Calculations on Ga4 Mn5 V1 in P4/mmm with DFT-PBEsol (remark: without LO-TO splitting) yield an ω_max(Γ) of 296 cm-1.
Calculations on CsRb4Br5 in Immm with PET-MAD-S 1.6 (machine-learned potential) (remark: without LO-TO splitting) yield an ω_max(Γ) of 105 cm-1.
With PET-OMat-S (machine-learned potential), we obtain for Cd1 Pb1 Sn1 Te3 in Imm2 (remark: without LO-TO splitting) an ω_max(Γ) of 109 cm-1.
With SevenNet-0 (machine-learned potential), we obtain for Ag1 S4 Sr1 Ta1 in P21/m (remark: doubtful: it relaxed to a cell whose proportions differ from the given one's by over 8%; without LO-TO splitting) an ω_max(Γ) of 434 cm-1.
With EAM (force field), we obtain for Fe4 Pd2 Pt3 in C2/m (remark: without LO-TO splitting) an ω_max(Γ) of 240 cm-1.
With PET-MAD-S 1.6 (machine-learned potential), we obtain for Au5 Ba4 Sr1 in P4/mmm (remark: without LO-TO splitting) an ω_max(Γ) of 137 cm-1.
With MACE-MPA-0+D3(BJ) (machine-learned potential), we obtain for I2 Nb1 Se1 Te1 in C2/m (remark: without LO-TO splitting) an ω_max(Γ) of 275 cm-1.
Calculations on Ag3 Al4 Zn4 in P-1 with PET-OMAD-S (machine-learned potential) (remark: without LO-TO splitting) yield an ω_max(Γ) of 291 cm-1.
Calculations on BaLaCuS3 in P21/m with DFT-PBEsol (remark: without LO-TO splitting) yield an ω_max(Γ) of 296 cm-1.
With DFT-PBEsol, we obtain for Sc7Co2S2 in Imm2 (remark: without LO-TO splitting) an ω_max(Γ) of 290 cm-1.
With DFT-PBEsol, we obtain for Nb5 W4 in I4/mmm (remark: without LO-TO splitting) an ω_max(Γ) of 244 cm-1.
With PET-OMAD-S (machine-learned potential), we obtain for N6 Ta1 Ti2 Zr3 in C2/m (remark: without LO-TO splitting) an ω_max(Γ) of 572 cm-1.
Calculations on In2Ga2STe3 in R3m with DFT-PBEsol (remark: without LO-TO splitting) yield an ω_max(Γ) of 152 cm-1.
Calculations on Ti2Co3Al in Cmmm with DFT-PBEsol (remark: without LO-TO splitting) yield an ω_max(Γ) of 355 cm-1.
Calculations on Ca2 Sr2 Zn3 in R-3m with PET-OMat-S (machine-learned potential) (remark: without LO-TO splitting) yield an ω_max(Γ) of 168 cm-1.
With SevenNet-0 (machine-learned potential), we obtain for Ru4Ni in Immm (remark: without LO-TO splitting) an ω_max(Γ) of 256 cm-1.
With PET-OMat-S (machine-learned potential), we obtain for Y2ZrRh3 in P-3m1 (remark: without LO-TO splitting) an ω_max(Γ) of 184 cm-1.
With DFT-r2SCAN, we obtain for Ag1 Ba1 Ga1 Mg2 in I4mm (remark: without LO-TO splitting) an ω_max(Γ) of 228 cm-1.
With DFT-PBEsol, we obtain for Ag2 Ba2 Ca1 S4 in C2/m (remark: without LO-TO splitting) an ω_max(Γ) of 271 cm-1.
Calculations on Ba1 In2 Pt1 Rh1 in P4/nmm with PET-OMat-S (machine-learned potential) (remark: without LO-TO splitting) yield an ω_max(Γ) of 184 cm-1.
With PET-OMat-S (machine-learned potential), we obtain for Cu6 Pt5 Zn1 in Immm (remark: without LO-TO splitting) an ω_max(Γ) of 221 cm-1.
With DFT-PBEsol, we obtain for Al3 Ir1 La1 in I4mm (remark: without LO-TO splitting) an ω_max(Γ) of 346 cm-1.
With SevenNet-l3i5 (machine-learned potential), we obtain for Cd1 K2 S4 Sn1 in I-42m (remark: without LO-TO splitting) an ω_max(Γ) of 329 cm-1.
Calculations on La3 N1 Se1 Te1 in P21/m with PET-OMAD-S (machine-learned potential) (remark: without LO-TO splitting) yield an ω_max(Γ) of 520 cm-1.
With DFT-PBEsol, we obtain for Zr2CoGa in P21/m (remark: without LO-TO splitting) an ω_max(Γ) of 236 cm-1.
With PET-MAD-S 1.6 (machine-learned potential), we obtain for Ba7Sr4Ca in P-3m1 (remark: without LO-TO splitting) an ω_max(Γ) of 104 cm-1.
Calculations on Ge2 Hf3 Si1 Ti3 in P-62m with DFT-PBEsol (remark: without LO-TO splitting) yield an ω_max(Γ) of 450 cm-1.
With SevenNet-l3i5 (machine-learned potential), we obtain for Au6 In2 Pd1 in C2/m (remark: without LO-TO splitting) an ω_max(Γ) of 126 cm-1.
Calculations on Bi1 Li1 Sr1 in P4/nmm with PET-OMAD-S (machine-learned potential) (remark: without LO-TO splitting) yield an ω_max(Γ) of 341 cm-1.
With DFT-PBEsol, we obtain for Cl1 Cs1 F2 in Pnnm (remark: without LO-TO splitting) an ω_max(Γ) of 482 cm-1.
With PET-OMAD-S (machine-learned potential), we obtain for Ge2 Si1 Sn2 in C2/m (remark: without LO-TO splitting) an ω_max(Γ) of 223 cm-1.
With DFT-PBEsol, we obtain for Ba1 La2 Se3 in P-3m1 (remark: without LO-TO splitting) an ω_max(Γ) of 183 cm-1.